DFT (PBEsol) predicts that Ga4AlP2As3 (No. 44) has a hole conductivity effective mass (directional harmonic mean) of 0.168 mₑ and a median photon energy hν for optical transitions of 4.144 eV. DFT (PBEsol) predicts that Pb4SSe2Te (No. 12) (+1.5% (001) biaxial strain, out-of-plane dimension fixed) (remark: doubtful) has a hole conductivity effective mass (directional harmonic mean) of 0.125 mₑ.